Computed values

| crystal | method | nearest-neighbour C_ads–Ru_surf distance [Å] | longest C-C bond length in the adsorbate [Å] |
|---|---|---|---|
| CH$_3$C(CH$_2$)C(CH$_3$)CH$_3$ on Ru(10$\bar{1}$1) | rev-vdW-DF2 | 2.14 | 1.52 |